We ran r2SCAN+rVV10 on BaNbP2O8 in C2/m (+2.25% uniaxial strain along [100]) (remark: doubtful: a missing or small moment may come from starting with too little spin, or none) and found that its electronic density of states near the Fermi level (within about 0.4 eV) is 0.446 states/eV per atom.
When ordered Ti₂Mo₀.₅W₀.₅Al₃ in C2/m (+1.6% uniaxial strain along [010], other dimensions held) is calculated with DFT (PBEsol), the electronic density of states near the Fermi level (within about 0.4 eV) is 0.608 states/eV per atom, the strain energy Es is 2.798 meV/atom and the longitudinal stress in uniaxial tension (+) or compression (−) is 3.746 GPa.
When Pt4Zn6LiAu in I4/mmm is calculated with HSE12s, the electronic density of states near the Fermi level (within about 0.4 eV) is 0.192 states/eV per atom.
When Hf₃FeCo₂Pt₆ in C2/m is calculated with WC, the electronic density of states near the Fermi level (within about 0.4 eV) is 0.611 states/eV per atom, the electron spin polarization in an energy window around EF is -70.51 % and the largest local magnetic moment (spin contribution) is 2.267 μ_B.
We ran HSE06 hybrid DFT on Nb₁₁Os in Immm (at 6 GPa) and found that its electronic density of states near the Fermi level (within about 0.4 eV) is 0.871 states/eV per atom.
We ran r2SCAN meta-GGA on CaLaPd6Au4 in Immm and found that its electronic density of states near the Fermi level (within about 0.4 eV) is 0.433 states/eV per atom, its G_VRH is 48.79 GPa, its aggregate Young's modulus Y (VRH) is 129.8 GPa, its ν_VRH is 0.330, its longitudinal wave velocity of the polycrystalline aggregate is 4.079 km s⁻¹ and its polycrystalline transverse sound velocity is 2.055 km s⁻¹.
When CoPtCu₂ in C2/m is calculated with HSE06 hybrid DFT, the electronic density of states near the Fermi level (within about 0.4 eV) is 0.343 states/eV per atom, the electron spin polarization in an energy window around EF is -28.04 % and the largest local magnetic moment (spin contribution) is 2.198 μ_B.
When PtNiSi in P4/nmm is calculated with HSEsol+SOC, the electronic density of states near the Fermi level (within about 0.4 eV) is 0.087 states/eV per atom.
When Ga₇AlN₅As₃ in P3m1 (-4.5% biaxial strain in the (0001) plane) is calculated with DFT (PBEsol), the electronic density of states near the Fermi level (within about 0.4 eV) is 0.139 states/eV per atom, the strain energy Es is 49.37 meV/atom and the average in-plane stress (tensile positive) is -12.36 GPa.
When ordered PtS₀.₆SeTe₀.₄ in P3m1 (-3% biaxial strain in the (0001) plane, other dimensions held) is calculated with DFT-LDA, the electronic density of states near the Fermi level (within about 0.4 eV) is 0.315 states/eV per atom.
When CuTi₂Sb₂P in Cm is calculated with HSE06 hybrid DFT, the electronic density of states near the Fermi level (within about 0.4 eV) is 0.414 states/eV per atom and the ΔE_mix vs. P-4m2 CuTi₂Sb₃ and P-4m2 CuTi₂P₃ is 93.56 meV/atom.
When CuCd₂ in Fm-3m is calculated with DFT-LDA, the electronic density of states near the Fermi level (within about 0.4 eV) is 0.380 states/eV per atom.
We ran rVV10 on HfTaSe₄ in C2/m and found that its electronic density of states near the Fermi level (within about 0.4 eV) is 0.377 states/eV per atom.
We ran HISS on LiNi₂Au₉ in P-3m1 (remark: doubtful: the average over energy may be far from the value at the Fermi level itself, and can even change the other way) and found that its electronic density of states near the Fermi level (within about 0.4 eV) is 0.289 states/eV per atom.
When CTiV in P3m1 (3 + 3 superlattice) is calculated with DFT-LDA, the electronic density of states near the Fermi level (within about 0.4 eV) is 0.831 states/eV per atom.
We ran HISS+SOC on Cu2Ni2AgAuIn4 in Cm and found that its electronic density of states near the Fermi level (within about 0.4 eV) is 0.317 states/eV per atom.